DFT results

Formula; Symmetry; Case; Method; Remark; Result; experiment
Ga4TeSe3; Cm; -; SevenNet-0+D3(BJ) (machine-learned potential); -; "Voigt–Reuss–Hill shear modulus 14.93 GPa; VRH Young's modulus 38.49 GPa; highest Gamma-point phonon wavenumber of the calculated cell 279.1 1/cm; configurational energy (Pm ordering taken as zero) -6.073 meV/atom; Poisson's ratio (Voigt–Reuss–Hill average) 0.289"; -
Fe5Ni7; Cmmm; -; MACE-MPA-0 (machine-learned potential); -; "Voigt–Reuss–Hill shear modulus 75.66 GPa; VRH Young's modulus 198.6 GPa; Poisson's ratio (Voigt–Reuss–Hill average) 0.312; longitudinal acoustic velocity (polycrystalline average) 5.753 km/s; speed of sound (shear waves, polycrystal) 3.005 km/s; elastic Debye temperature θD 444.7 K"; -
Mg2CdZn2O5; I-4m2; -; SevenNet-0 (machine-learned potential); -; "Voigt–Reuss–Hill shear modulus 35.15 GPa; VRH Young's modulus 95.73 GPa; second-order elastic constant C11 181.6 GPa; second-order elastic constant C12 61.71 GPa; second-order elastic constant C13 104.2 GPa; second-order elastic constant C33 134.9 GPa"; -
Zn2InPN4; I-4; -; DFT-PBEsol; -; "Voigt–Reuss–Hill shear modulus 84.15 GPa; VRH Young's modulus 217.6 GPa; second-order elastic constant C11 245.8 GPa; second-order elastic constant C12 129.4 GPa; second-order elastic constant C13 143.8 GPa"; -
Zr2CrAg; P4/mmm; -; MACE-MPA-0 (machine-learned potential); doubtful: it relaxed to a cell whose proportions differ from the given one's by over 8%; "Voigt–Reuss–Hill shear modulus 33.48 GPa; VRH Young's modulus 89.47 GPa; second-order elastic constant C11 156.2 GPa; second-order elastic constant C12 46.41 GPa; second-order elastic constant C13 72.25 GPa; second-order elastic constant C33 125.0 GPa"; -
Be4FeSn; F-43m; -; BEEF-vdW; -; "Voigt–Reuss–Hill shear modulus 90.62 GPa; VRH Young's modulus 224.8 GPa; second-order elastic constant C11 292.0 GPa; second-order elastic constant C12 70.61 GPa; second-order elastic constant C44 79.26 GPa; Poisson's ratio (Voigt–Reuss–Hill average) 0.240"; -
PdCo7Ge4; P-3m1; -; MACE-MPA-0 (machine-learned potential); -; "Voigt–Reuss–Hill shear modulus 46.29 GPa; VRH Young's modulus 127.5 GPa; second-order elastic constant C11 278.3 GPa; second-order elastic constant C12 188.7 GPa; second-order elastic constant C13 115.4 GPa; second-order elastic constant C33 204.9 GPa"; -
KHg2F5; Immm; -; PET-MAD-S 1.6 (machine-learned potential); -; "Voigt–Reuss–Hill shear modulus 12.74 GPa; VRH Young's modulus 35.38 GPa; Poisson's ratio (Voigt–Reuss–Hill average) 0.388; longitudinal acoustic velocity (polycrystalline average) 3.118 km/s; speed of sound (shear waves, polycrystal) 1.334 km/s; elastic Debye temperature θD 179.9 K"; -
Fe7Cu; Fm-3m; -; SevenNet-l3i5 (machine-learned potential); -; "Voigt–Reuss–Hill shear modulus 33.40 GPa; VRH Young's modulus 90.62 GPa; second-order elastic constant C11 112.2 GPa; second-order elastic constant C12 101.7 GPa; second-order elastic constant C44 87.80 GPa; Poisson's ratio (Voigt–Reuss–Hill average) 0.356"; -
Al6W5Ru; Immm; -; PET-OMat-S (machine-learned potential); -; "Voigt–Reuss–Hill shear modulus 62.58 GPa; VRH Young's modulus 168.3 GPa; Poisson's ratio (Voigt–Reuss–Hill average) 0.345; longitudinal acoustic velocity (polycrystalline average) 4.980 km/s; speed of sound (shear waves, polycrystal) 2.425 km/s; elastic Debye temperature θD 326.2 K"; -
BeSiSb2; Amm2; -; DFT-PBEsol; -; "Voigt–Reuss–Hill shear modulus 34.35 GPa; VRH Young's modulus 86.57 GPa; Poisson's ratio (Voigt–Reuss–Hill average) 0.260; longitudinal acoustic velocity (polycrystalline average) 4.697 km/s; speed of sound (shear waves, polycrystal) 2.675 km/s; elastic Debye temperature θD 305.8 K"; -
InHOSe; P21/m; -; SevenNet-0 (machine-learned potential); -; "Voigt–Reuss–Hill shear modulus 11.65 GPa; VRH Young's modulus 31.57 GPa; Poisson's ratio (Voigt–Reuss–Hill average) 0.354; longitudinal acoustic velocity (polycrystalline average) 3.236 km/s; speed of sound (shear waves, polycrystal) 1.537 km/s; elastic Debye temperature θD 197.4 K"; -
Zn2SnSe4; I-4; -; MACE-MPA-0 (machine-learned potential); -; "Voigt–Reuss–Hill shear modulus 19.58 GPa; VRH Young's modulus 49.30 GPa; second-order elastic constant C11 48.38 GPa; second-order elastic constant C12 26.98 GPa; second-order elastic constant C13 25.69 GPa; second-order elastic constant C33 53.05 GPa"; -
Mg2Co2Pb; P4/mbm; -; SevenNet-l3i5 (machine-learned potential); doubtful: it relaxed to a cell whose proportions differ from the given one's by over 8%; "Voigt–Reuss–Hill shear modulus 22.39 GPa; VRH Young's modulus 60.49 GPa; second-order elastic constant C11 114.3 GPa; second-order elastic constant C12 64.75 GPa; second-order elastic constant C13 53.14 GPa; second-order elastic constant C33 68.91 GPa"; -
Rh2Pt3Cu2; R3m; -; PET-OMat-S (machine-learned potential); -; "Voigt–Reuss–Hill shear modulus 77.03 GPa; VRH Young's modulus 205.4 GPa; second-order elastic constant C11 337.3 GPa; second-order elastic constant C12 152.2 GPa; second-order elastic constant C13 141.0 GPa; second-order elastic constant C33 310.9 GPa"; -
ZrPd2In5; I4/mmm; -; PET-OMat-S (machine-learned potential); -; "Voigt–Reuss–Hill shear modulus 30.48 GPa; VRH Young's modulus 81.20 GPa; second-order elastic constant C11 114.4 GPa; second-order elastic constant C12 53.12 GPa; second-order elastic constant C13 68.73 GPa; second-order elastic constant C33 117.3 GPa"; -
Co6PtNi5; Immm; -; MACE-MPA-0 (machine-learned potential); -; "Voigt–Reuss–Hill shear modulus 113.5 GPa; VRH Young's modulus 291.4 GPa; Poisson's ratio (Voigt–Reuss–Hill average) 0.283; longitudinal acoustic velocity (polycrystalline average) 6.070 km/s; speed of sound (shear waves, polycrystal) 3.338 km/s; elastic Debye temperature θD 491.7 K"; -
Ti2V2Cu3; P3m1; -; PET-MAD-S 1.6 (machine-learned potential); -; "Voigt–Reuss–Hill shear modulus 78.77 GPa; VRH Young's modulus 199.3 GPa; second-order elastic constant C11 260.0 GPa; second-order elastic constant C12 92.44 GPa; second-order elastic constant C13 79.93 GPa; second-order elastic constant C33 249.6 GPa"; -
PbTe; P63/mmc; starting from the NiAs-type structure; DFT-PBEsol; -; "Voigt–Reuss–Hill shear modulus 20.30 GPa; VRH Young's modulus 52.55 GPa; second-order elastic constant C11 54.43 GPa; second-order elastic constant C12 30.16 GPa; second-order elastic constant C13 36.62 GPa; second-order elastic constant C33 75.82 GPa"; PbTe (Fm-3m): shear modulus 21.1 GPa (300 K, ultrasonic pulse-echo), Young's modulus 58 GPa
CaPt2AlSn; P4/nmm; -; DFT-PBEsol; doubtful; "Voigt–Reuss–Hill shear modulus 22.77 GPa; VRH Young's modulus 63.70 GPa; Poisson's ratio (Voigt–Reuss–Hill average) 0.399; longitudinal acoustic velocity (polycrystalline average) 3.748 km/s; speed of sound (shear waves, polycrystal) 1.540 km/s; elastic Debye temperature θD 191.4 K"; -
Hf2NbGeO8; Cmmm; -; DFT (r2SCAN); -; "Voigt–Reuss–Hill shear modulus 113.9 GPa; VRH Young's modulus 290.4 GPa; Poisson's ratio (Voigt–Reuss–Hill average) 0.274; longitudinal acoustic velocity (polycrystalline average) 6.865 km/s; speed of sound (shear waves, polycrystal) 3.829 km/s; elastic Debye temperature θD 561.0 K"; -
Al2GeTe; I-42d; at p = 4 GPa; PET-OMAD-S (machine-learned potential); -; "Voigt–Reuss–Hill shear modulus 26.60 GPa; VRH Young's modulus 70.84 GPa; second-order elastic constant C11 92.10 GPa; second-order elastic constant C12 59.61 GPa; second-order elastic constant C13 58.24 GPa; second-order elastic constant C33 94.90 GPa"; -
Sc3Pt2In; P4/mmm; -; PET-OMat-S (machine-learned potential); -; "Voigt–Reuss–Hill shear modulus 40.41 GPa; VRH Young's modulus 106.8 GPa; second-order elastic constant C11 155.9 GPa; second-order elastic constant C12 74.71 GPa; second-order elastic constant C13 81.36 GPa; second-order elastic constant C33 117.5 GPa"; -
Bi2Se2Te; R3m; -; GFN1-xTB (tight binding); -; "Voigt–Reuss–Hill shear modulus 14.52 GPa; VRH Young's modulus 39.67 GPa; structural energy difference relative to the Pm form -8.24 meV/atom; Poisson's ratio (Voigt–Reuss–Hill average) 0.366"; -